With r2SCAN ΔSCF, we obtain for an In atom (with a share of the trapped electrons; neighbours O at 2.10, 2.10 and 2.17 Å; nearest metal Ga at 2.50 Å; 4.76 Å from the defect) at interstitial H (charge -1; as a hydroxyl; nearest metals Ga at 2.3 Å, Ga at 2.4 Å, Ga at 2.6 Å, Ga at 3.0 Å and In at 3.3 Å) in amorphous In-Ga-O with In:Ga = 1:2 (remark: not checked against measurements; a learned potential made the glass; metals trap two of the electrons, and in HSE06 such forms are almost never as stable as charge +1; without the cell's charged background, about 0.2 eV higher per unit of positive charge) a ΔE_B(In 3d) with respect to the pristine-film In average of -0.13 eV.

Calculations on an In atom (with a share of the trapped electrons; neighbours O at 2.13, 2.16, 2.22 and 2.23 Å; nearest metal Ga at 2.68 Å; 1.6 Å from the defect) at an O vacancy (charge 0; the missing O was bonded to 2 In and 1 Ga; nearest metals In at 1.6 Å, Ga at 1.6 Å, In at 2.3 Å, In at 3.2 Å and Ga at 3.5 Å) in amorphous In-Ga-O with In:Ga = 3:1 with LAK ΔSCF on r2SCAN geometries (remark: not checked against measurements; a learned potential made the glass) yield a ΔE_B(In 3d) with respect to the pristine-film In average of 0.17 eV.

Calculations on an In atom (with a share of the trapped electrons; neighbours O at 2.12, 2.19, 2.21, 2.27 and 2.34 Å; nearest metal In at 2.93 Å; 2.08 Å from the defect) at an O vacancy (charge 0; the missing O was bonded to 3 In and 1 Zn; nearest metals In at 2.0 Å, In at 2.1 Å, Zn at 2.5 Å, In at 2.7 Å and Zn at 2.9 Å) in amorphous multicomponent oxide with In, Ga and Zn cations in a mole ratio of 3:1:1 with HSE06 ΔSCF on r2SCAN geometries (remark: not checked against measurements; a learned potential made the glass; it may ionize in a larger cell) yield a ΔE_B(In 3d) with respect to the pristine-film In average of -0.58 eV.

With HSE06 ΔSCF on r2SCAN geometries, we obtain for an In atom (with a share of the trapped electrons; neighbours O at 2.17, 2.17, 2.18 and 2.34 Å; nearest metal In at 2.80 Å; 4.26 Å from the defect) at an O vacancy holding one H (charge -1; as H on metal; the missing O was bonded to 3 In and 1 Ga; nearest metals Ga at 2.0 Å, In at 2.3 Å, In at 2.3 Å, In at 2.4 Å and Ga at 2.8 Å) in amorphous In-Ga-Zn oxide (In:Ga:Zn = 2:3:1) (remark: not checked against measurements; a learned potential made the glass; it may ionize in a larger cell; metals trap two of the electrons, and in HSE06 such forms are almost never as stable as charge +1; includes a lasting rearrangement of the glass; without the cell's charged background, about 0.2 eV higher per unit of positive charge) a ΔE_B(In 3d) with respect to the pristine-film In average of -0.69 eV.

With HSE06 ΔSCF on r2SCAN geometries, we obtain for an In atom (neighbours O at 2.12, 2.17, 2.18, 2.26 and 2.31 Å; H at 1.94 Å; nearest metal Zn at 3.22 Å; 1.94 Å from the defect) at interstitial H (charge -1; as H on metal; nearest metals In at 1.9 Å, In at 2.0 Å, In at 2.9 Å, In at 3.1 Å and In at 3.3 Å) in amorphous In-Zn-O with In:Zn = 5:1 (remark: not checked against measurements; a learned potential made the glass; usually not the lowest form at this charge; includes a lasting rearrangement of the glass; without the cell's charged background, about 0.2 eV higher per unit of positive charge) a ΔE_B(In 3d) with respect to the pristine-film In average of 0.11 eV.

With HSE06 ΔSCF on r2SCAN geometries, we obtain for an In atom (neighbours O at 2.12, 2.14, 2.16, 2.18, 2.19 and 2.19 Å; nearest metal Ga at 2.95 Å) in amorphous multicomponent oxide with In, Ga and Zn cations in a mole ratio of 3:2:1 (defect-free, quenched sample 3) (remark: not checked against measurements; a learned potential made the glass) a ΔE_B(In 3d) with respect to the pristine-film In average of -0.52 eV.

With LAK ΔSCF on r2SCAN geometries, we obtain for the nearest metal to an H on metal at an O vacancy holding two H (charge 0) in amorphous multicomponent oxide with In, Ga and Zn cations in a mole ratio of 5:1:6 (remark: not checked against measurements; a learned potential made the glass; most sites include a lasting rearrangement of the glass) an average In 3d binding energy shift for 4 sites occupied by In, with respect to the In average in the defect-free film of 0.00 eV, a minimum In 3d core-level shift (CLS) across 4 In sites, referenced to the mean In binding energy in the defect-free film of -0.17 eV, a maximum ΔE_B(In 3d) over 4 In-occupied sites, referenced to the mean for In in the defect-free film of 0.13 eV and a 1-sigma scatter of the In 3d core-electron binding energy shift (ΔCEBE) across 4 sites where the atom concerned is indium of 0.14 eV.

With r2SCAN ΔSCF, we obtain for an In atom (with a share of the trapped electrons; neighbours O at 2.08, 2.41, 2.41 and 2.45 Å; nearest metal In at 3.04 Å; 1.54 Å from the defect) at an O vacancy with one H 2.7 Å away (charge -1; as H on metal; the missing O was bonded to 3 In and 1 Zn; the metals nearest to the vacant site are In at 1.5 Å, In at 2.1 Å, Zn at 2.2 Å, In at 2.4 Å and In at 3.7 Å) in amorphous In-Zn-O with In:Zn = 2:1 (remark: not checked against measurements; a learned potential made the glass; it may ionize in a larger cell; metals trap two of the electrons, and in HSE06 such forms are almost never as stable as charge +1; without the cell's charged background, about 0.2 eV higher per unit of positive charge) a ΔE_B(In 3d) with respect to the pristine-film In average of -0.41 eV.

With LAK ΔSCF on r2SCAN geometries, we obtain for an In atom (neighbours O at 2.07, 2.14, 2.14, 2.20, 2.23 and 2.62 Å; nearest metal Zn at 2.86 Å; 2.53 Å from the defect) at interstitial H (charge +1; as a hydroxyl; nearest metals Zn at 2.4 Å, In at 2.5 Å, Zn at 2.7 Å, In at 2.7 Å and Ga at 3.0 Å) in amorphous multicomponent oxide with In, Ga and Zn cations in a mole ratio of 2:1:3 (remark: not checked against measurements; a learned potential made the glass; includes a lasting rearrangement of the glass; without the cell's charged background, about 0.2 eV higher per unit of positive charge) a ΔE_B(In 3d) with respect to the pristine-film In average of 0.25 eV.

Calculations on an In atom (bonded to 5 O at 2.05 to 2.16 Å; 3.0 Å from the defect's centre; 1.3 Å into the amorphous InGaZnO4 from the interface) at an O vacancy with added H (charge +1; 0.1 Å into the amorphous SiO2 from the interface) in a stack of a-SiO2/a-InGaZnO4 stack (model 2) with r2SCAN ΔSCF on HSE06 geometries (remark: atoms' shifts narrowly missed their lab check; one small model of the interface; includes a wider rearrangement of the stack) yield a ΔBE (In 3d, same atom, with defect minus without) of 0.35 eV.

Calculations on an In atom (with a share of the trapped electrons; neighbours O at 2.23, 2.23, 2.25 and 2.41 Å; nearest metal In at 2.98 Å; 1.84 Å from the defect) at an O vacancy holding one H (charge -1; as H on metal; the missing O was bonded to 3 In; nearest metals In at 1.7 Å, In at 1.8 Å, In at 2.2 Å, Zn at 3.1 Å and In at 3.2 Å) in amorphous InGaZnO4 with HSE06 ΔSCF on r2SCAN geometries (remark: not checked against measurements; a learned potential made the glass; it may ionize in a larger cell; metals trap two of the electrons, and in HSE06 such forms are almost never as stable as charge +1; without the cell's charged background, about 0.2 eV higher per unit of positive charge) yield a ΔE_B(In 3d) with respect to the pristine-film In average of -0.63 eV.

Calculations on an In atom (neighbours O at 2.04, 2.09, 2.09, 2.21 and 2.26 Å; nearest metal Zn at 2.94 Å; 2.78 Å from the defect) at interstitial H (charge +1; as a hydroxyl; nearest metals Zn at 2.3 Å, Zn at 2.4 Å, Zn at 2.5 Å, In at 2.6 Å and Zn at 2.7 Å) in amorphous In-Zn-O with In:Zn = 1:2 with r2SCAN ΔSCF (remark: not checked against measurements; a learned potential made the glass; includes a lasting rearrangement of the glass; without the cell's charged background, about 0.2 eV higher per unit of positive charge) yield a ΔE_B(In 3d) with respect to the pristine-film In average of 0.13 eV.

Calculations on an In atom (neighbours O at 2.09, 2.23, 2.24, 2.34 and 2.58 Å; H at 1.83 Å; nearest metal In at 3.19 Å; 1.83 Å from the defect) at an O vacancy with one H 3.3 Å away (charge -1; as H on metal; the missing O was bonded to 3 In; the metals nearest to the vacant site are In at 1.4 Å, In at 1.9 Å, In at 2.3 Å, In at 3.1 Å and In at 3.8 Å) in In2O3 (amorphous) with LAK ΔSCF on r2SCAN geometries (remark: not checked against measurements; a learned potential made the glass; metals trap two of the electrons, and in HSE06 such forms are almost never as stable as charge +1; without the cell's charged background, about 0.2 eV higher per unit of positive charge) yield a ΔE_B(In 3d) with respect to the pristine-film In average of 0.17 eV.

Calculations on an In atom (neighbours O at 2.08, 2.10, 2.17, 2.18, 2.26 and 2.27 Å; nearest metal Zn at 3.01 Å; 2.6 Å from the defect) at interstitial H (charge +1; as a hydroxyl; nearest metals In at 2.6 Å, In at 2.6 Å, Zn at 2.7 Å, In at 2.8 Å and In at 3.3 Å) in amorphous In-Ga-Zn oxide (In:Ga:Zn = 10:1:1) with r2SCAN ΔSCF (remark: not checked against measurements; a learned potential made the glass; without the cell's charged background, about 0.2 eV higher per unit of positive charge) yield a ΔE_B(In 3d) with respect to the pristine-film In average of -0.25 eV.

With LAK ΔSCF on r2SCAN geometries, we obtain for the metal atom (of those within 4 Å) whose 1s level changes most at interstitial H (charge +1) in amorphous multicomponent oxide with In, Ga and Zn cations in a mole ratio of 3:1:2 (remark: not checked against measurements; a learned potential made the glass; without the cell's charged background, about 0.2 eV higher per unit of positive charge; some sites aren't minima in HSE06; some sites include a lasting rearrangement of the glass) a minimum In 3d core-level shift (CLS) across 11 In sites, referenced to the mean In binding energy in the defect-free film of -0.36 eV, a maximum ΔE_B(In 3d) over 11 In-occupied sites, referenced to the mean for In in the defect-free film of 0.61 eV and a mean In 3d core-level binding-energy shift over the 5 sites bonded to 5 O (relative to the In mean in the defect-free film) of 0.18 eV.